InGa2PSb2 (No. 156), in the InGa2PAs2 lattice; r2SCAN+D3(BJ); near-Fermi-level density of states (DOS, window half-width ≈ 0.2 eV) 0.077 states/eV per atom
Ba2ZnGe (Fm-3m), on the lattice of Ba2ZnSn; PBEsol+SOC; near-Fermi-level density of states (DOS, window half-width ≈ 0.2 eV) 0.143 states/eV per atom
Ru2Si (No. 189); DFT (r2SCAN); near-Fermi-level density of states (DOS, window half-width ≈ 0.2 eV) 0.668 states/eV per atom
TiMo4Al3 (No. 139), in the TiCu4Al3 lattice; DFT (PBEsol); near-Fermi-level density of states (DOS, window half-width ≈ 0.2 eV) 1.045 states/eV per atom
Sc2AsO2 (No. 139); WC; near-Fermi-level density of states (DOS, window half-width ≈ 0.2 eV) 0.131 states/eV per atom
MgAg4Sn (No. 216); rSCAN; near-Fermi-level density of states (DOS, window half-width ≈ 0.2 eV) 0.165 states/eV per atom
1T-TaSe2 (P-3m1), +1.6% uniaxial strain along [11-20]; rev-vdW-DF2; near-Fermi-level density of states (DOS, window half-width ≈ 0.2 eV) 0.536 states/eV per atom; mean carrier speed at the Fermi energy 5.119 10⁵ m/s; E_strain 2.089 meV/atom; uniaxial stress (tension positive) 1.949 GPa
Hf2GaSb3 (No. 115); DFT (PBEsol); near-Fermi-level density of states (DOS, window half-width ≈ 0.2 eV) 0.372 states/eV per atom
TiW2 (Cmme); DFT (PBEsol); near-Fermi-level density of states (DOS, window half-width ≈ 0.2 eV) 1.077 states/eV per atom; directionally averaged bare plasma frequency 5.348 eV; (ρλ)_avg over directions 8.327 10⁻¹⁶ Ω m²
Zr3S4Te2 (P3m1), -3% biaxial strain in the (0001) plane, other dimensions held; MVS; near-Fermi-level density of states (DOS, window half-width ≈ 0.2 eV) 0.231 states/eV per atom
Y2ZnAl (No. 123); DFT (r2SCAN); near-Fermi-level density of states (DOS, window half-width ≈ 0.2 eV) 0.536 states/eV per atom; mean carrier speed at the Fermi energy 3.910 10⁵ m/s; directionally averaged bare plasma frequency 3.574 eV; bare in-plane plasma frequency ω_p,ab 3.686 eV; c-axis Drude plasma frequency 3.338 eV; (ρλ)_avg over directions 19.63 10⁻¹⁶ Ω m²
Zr2VC3 (No. 139); hybrid DFT (HSE06); near-Fermi-level density of states (DOS, window half-width ≈ 0.2 eV) 0.285 states/eV per atom
TiNbC2 (No. 25); DFT (LDA); near-Fermi-level density of states (DOS, window half-width ≈ 0.2 eV) 0.822 states/eV per atom; mean carrier speed at the Fermi energy 2.740 10⁵ m/s
L12 Pt3Sn; LAK; near-Fermi-level density of states (DOS, window half-width ≈ 0.2 eV) 0.289 states/eV per atom; mean carrier speed at the Fermi energy 3.031 10⁵ m/s
Pb2CGe (No. 122); mBEEF; near-Fermi-level density of states (DOS, window half-width ≈ 0.2 eV) 0.107 states/eV per atom
Ba2AuIn3 (No. 8), -1.5% biaxial strain parallel to (001); DFT (PBEsol); near-Fermi-level density of states (DOS, window half-width ≈ 0.2 eV) 0.701 states/eV per atom; E_strain 2.900 meV/atom; average in-plane stress (tensile positive) -1.105 GPa
MgScCu2 (No. 194), in the MgLaCu2 lattice; SG4; near-Fermi-level density of states (DOS, window half-width ≈ 0.2 eV) 0.858 states/eV per atom
TaInO2 (No. 166); HISS; near-Fermi-level density of states (DOS, window half-width ≈ 0.2 eV) 0.341 states/eV per atom; mean carrier speed at the Fermi energy 7.016 10⁵ m/s
HfSnSe2Te2 (No. 164), uniaxial [0001] strain of -3.6%; HSE06+D3(BJ); near-Fermi-level density of states (DOS, window half-width ≈ 0.2 eV) 0.124 states/eV per atom
SrPtAs2 (P2/m); optB88-vdW; near-Fermi-level density of states (DOS, window half-width ≈ 0.2 eV) 0.121 states/eV per atom
L11 PtCu, under 9 GPa pressure; N12-SX; near-Fermi-level density of states (DOS, window half-width ≈ 0.2 eV) 0.255 states/eV per atom; mean carrier speed at the Fermi energy 11.74 10⁵ m/s
Ta2Se3 (No. 11), -3% biaxial strain parallel to (010); DFT (r2SCAN); near-Fermi-level density of states (DOS, window half-width ≈ 0.2 eV) 0.378 states/eV per atom; E_strain 18.47 meV/atom; average in-plane stress (tensile positive) -5.284 GPa
Cu2GeTe3 (Imm2); TPSS; near-Fermi-level density of states (DOS, window half-width ≈ 0.2 eV) 0.169 states/eV per atom
Co2PdPt5 (No. 139), uniaxial [001] strain of -1.2%; HISS; near-Fermi-level density of states (DOS, window half-width ≈ 0.2 eV) 0.446 states/eV per atom; electron spin polarization in an energy window around E_F -22.47 %; highest spin magnetic moment among all atomic sites 2.570 Bohr magnetons; uniaxial stress (tension positive) -1.777 GPa
CaAu2Ge2 (I4/mmm); DFT (r2SCAN); near-Fermi-level density of states (DOS, window half-width ≈ 0.2 eV) 0.284 states/eV per atom; directionally averaged bare plasma frequency 5.830 eV; bare in-plane plasma frequency ω_p,ab 5.208 eV; c-axis Drude plasma frequency 6.909 eV; (ρλ)_avg over directions 14.45 10⁻¹⁶ Ω m²; ρ_0λ within the basal plane 17.53 10⁻¹⁶ Ω m²
LiPtGa2 (No. 225), in the LiPtAl2 lattice; DFT (PBEsol); near-Fermi-level density of states (DOS, window half-width ≈ 0.2 eV) 0.224 states/eV per atom; mean carrier speed at the Fermi energy 10.76 10⁵ m/s
CdNbAu2 (No. 123); hybrid DFT (HSE06); near-Fermi-level density of states (DOS, window half-width ≈ 0.2 eV) 0.519 states/eV per atom; mean carrier speed at the Fermi energy 7.038 10⁵ m/s; Voigt–Reuss–Hill shear modulus 39.72 GPa; E_VRH 108.5 GPa; second-order elastic constant C11 169.4 GPa; second-order elastic constant C12 116.6 GPa
Rh3In (No. 221); rev-vdW-DF2; near-Fermi-level density of states (DOS, window half-width ≈ 0.2 eV) 1.185 states/eV per atom; mean carrier speed at the Fermi energy 2.868 10⁵ m/s
BaAuAgGe2 (No. 119); DFT (PBEsol); near-Fermi-level density of states (DOS, window half-width ≈ 0.2 eV) 0.356 states/eV per atom; Voigt–Reuss–Hill shear modulus 35.08 GPa; E_VRH 90.65 GPa; second-order elastic constant C11 126.8 GPa; second-order elastic constant C12 32.57 GPa; second-order elastic constant C13 55.70 GPa
Ta2VSiC4 (P3m1), on the lattice of Ta2NbSiC4; OFR2; near-Fermi-level density of states (DOS, window half-width ≈ 0.2 eV) 0.557 states/eV per atom
RhNi3Zn4 (No. 123); DFT (PBEsol); near-Fermi-level density of states (DOS, window half-width ≈ 0.2 eV) 0.316 states/eV per atom; Voigt–Reuss–Hill shear modulus 66.91 GPa; E_VRH 178.6 GPa; second-order elastic constant C11 308.6 GPa; second-order elastic constant C12 68.35 GPa; second-order elastic constant C13 160.5 GPa
ScAg2Si2 (I4/mmm); WC; near-Fermi-level density of states (DOS, window half-width ≈ 0.2 eV) 0.285 states/eV per atom